SiH₂CH₃ adsorbed on the Si-terminated Mo₃Si(110) surface pre-covered by 8.9 Cl nm⁻² (A = 1.35 nm²) was studied in rev-vdW-DF2 (remark: the layer rearranges into a higher form than its reference, and a lower one may exist), where its net Bader charge on the adsorbate equals 0.22 e, its work function change on adsorption equals -0.39 eV and its highest harmonic wavenumber of the adsorbate equals 3097 cm-1.

CH2OH adsorbed on Rh(211) precovered with 1.7 hfac per nm² (1.78 nm² cell, hfac: hexafluoroacetylacetonate) was studied in rev-vdW-DF2 (remark: the layer has a lower arrangement that the search missed; the search may have missed a lower arrangement of the layer), where its net Bader charge on the adsorbate equals 0.00 e, its work function change on adsorption equals -0.23 eV and its highest harmonic wavenumber of the adsorbate equals 3554 cm-1.

Within rev-vdW-DF2, adsorbed RhCl(CO)₂ on RhAl(110) (mixed Al/Rh termination, CH₃ precoverage 5.9 nm⁻²) (A = 1.01 nm²) (remark: it may split as it lands) is found to have a net Bader charge on the adsorbate of -1.10 e, a work function change on adsorption of 0.62 eV and a highest harmonic wavenumber of the adsorbate of 2000 cm-1.

CHOH on Me-amd-precovered Ru(101̄5) (2.4 Me-amd/nm²) (1.69 nm² cell, Me-amd: N,N'-dimethylacetamidinate) was studied in rev-vdW-DF2, where its net Bader charge on the adsorbate equals -0.38 e, its work function change on adsorption equals -0.01 eV and its highest harmonic wavenumber of the adsorbate equals 3285 cm-1.

Within rev-vdW-DF2, tmeda adsorbed on Si-terminated NiSi2(111) precovered with 15.6 Ni per nm² (1.15 nm² cell, tmeda: tetramethylethylenediamine) is found to have a net Bader charge on the adsorbate of 0.10 e, a work function change on adsorption of -1.48 eV and a highest harmonic wavenumber of the adsorbate of 3044 cm-1.

Within rev-vdW-DF2, SiH₃Cl adsorbed on the Si-terminated CoSi₂(111) surface pre-covered by 5.4 Co nm⁻² (A = 1.12 nm²) (remark: an adsorbed state may be short-lived; it may split as it lands) is found to have a net Bader charge on the adsorbate of -0.12 e, a work function change on adsorption of 0.19 eV and a highest harmonic wavenumber of the adsorbate of 2127 cm-1.

Within r2SCAN+rVV10, dicobalt hexacarbonyl tert-butylacetylene adsorbed on hydroxylated rutile SnO2(110), with 4.7 terminal OH and 4.7 bridging OH per nm² (molecular adsorption, coverage 0.78 nm⁻²) is found to have a net Bader charge on the adsorbate of 0.00 e and a vacuum level shift on adsorption of 0.21 eV.

Within r2SCAN+rVV10, amorphous HfO₂ with 6.7 F per nm², with adsorbed N₂O (molecular adsorption, coverage 0.84 nm⁻²) (remark: one small patch, and a learned potential made the glass; the surface is metastable, as it has a lower form) is found to have a net Bader charge on the adsorbate of 0.04 e and a vacuum level shift on adsorption of -0.36 eV.